Calculated properties

isolated system of one neutral vanadium atom and one neutral lead atom, ΔE = E_pair − ΣE_atom, lowest electronic state identified; scalar-relativistic LDA (remark: not checked against measurements; lacks spin-orbit coupling, which matters here); pair potential V(r) at r = 1 Å 185.7 eV; pair potential V(r) at r = 1.1 Å 123.1 eV; pair potential V(r) at r = 1.2 Å 82.02 eV; pair potential V(r) at r = 1.3 Å 53.81 eV; pair potential V(r) at r = 1.4 Å 34.82 eV; pair potential V(r) at r = 1.5 Å 22.25 eV
W(110)-(2×1)-O (0.5 ML, threefold hollow sites), reaction MoF6 → MoF5* + F*, 1.13 nm² supercell, gas pressure 10 Pa; transition-state theory on optB88-vdW//r2SCAN+rVV10 (remark: r2SCAN+rVV10 missed its lab check on sticking probabilities; includes a rearrangement of the surface; other bonds change too; the product can fall back, so it assumes a further step that takes 1 s); log10 of net reaction events per site per second at 150 °C, disregarding competing reactions 0.5; log10 of net reaction events per site per second at 250 °C, disregarding competing reactions -0.4; log10 of net reaction events per site per second at 350 °C, disregarding competing reactions -2.3; log10 of net reaction events per site per second at 450 °C, disregarding competing reactions -3.8
β-Si3N4(0001) with 6.0 F and 6.0 NH per nm², etch step (*N)2(*NH)SiF + CHF3(g) → (*N)2SiF2···*NH(CHF2) (CHF3 adding across the Si-N back bond (to *NH)), 1.50 nm² cell; transition-state theory on rev-vdW-DF2//r2SCAN+rVV10 (remark: r2SCAN+rVV10 missed its lab check on barriers); log10 of the reaction rate per free site in s⁻¹ from the gas phase at 1 Torr and 25 °C -56.9; log10 of the reaction rate per free site in s⁻¹ from the gas phase at 1 Torr and 250 °C -32.4; log10 of the reaction rate per free site in s⁻¹ from the gas phase at 1 Torr and 600 °C -19.2; base-10 logarithm of the first-order rate constant in s⁻¹ for reaction of the adsorbed reactant at 25 °C -49.1; base-10 logarithm of the first-order rate constant in s⁻¹ for reaction of the adsorbed reactant at 250 °C -23.5
low-cristobalite SiO₂(101) (single-silanol coverage: 4.9 nm⁻²), band of the O-H stretch of weakly hydrogen-bonded OH bonded to Si (2 modes per cell) at the reacting site before the step O-H* + Mo(NtBu)2(NMe2)2 → O-Mo(NtBu)2(NMe2)* + HNMe2, computational cell 1.6 nm² in area; DFT-PBEsol (remark: not checked against measurements; rough, from few k-points); per-cell infrared absorption intensity summed over x and y in the surface plane 1100 km/mol
isolated system of one neutral antimony atom and one neutral xenon atom, collision treated classically, repulsive wall only, lowest state found, as a function of relative translational energy; scalar-relativistic r2SCAN (remark: not checked against measurements); momentum-transport cross section for collisions at 100 eV 6.22 Å²; momentum-transport cross section for collisions at 300 eV 3.86 Å²; momentum-transport cross section for collisions at 1000 eV 2.16 Å²; momentum-transport cross section for collisions at 3000 eV 1.14 Å²
Si2N2O (space group Cmc21), O on N's site next to a vacancy of Si, charge -3; DFT (r2SCAN); Si Bader charge (one atom, 4.3 Å from the defect center) 3.11 e
bare RuAl(110), C atom (in C5H5; bonded to H and 2 C, and to Ru of the surface; one of 5 alike) of reacted MgCp2 (split into C5H5Mg (on Al and Ru) and C5H5 (on Ru)), coverage 1.00 per nm²; RPBE ΔSCF on r2SCAN+rVV10 geometries (remark: not checked against measurements; other products may be lower); core-level C 1s binding-energy shift (relative to C bonded to H, 2 C and Mg in gaseous MgCp2, after adding the adsorbate-free surface's work function) -0.97 eV
bare monoclinic ZrO2(-111), Cl atom (bonded to Hf, and to 2 Zr of the surface) of intact adsorbed HfCl4, coverage 0.75 per nm²; PBEsol ΔSCF on r2SCAN+rVV10 geometries (remark: not checked against measurements; partly dissociated, with a bond stretched by over 18%); Cl 2p3/2 core-level shift (CLS) from the line of Cl bound to Hf in gas-phase HfCl₄ -2.48 eV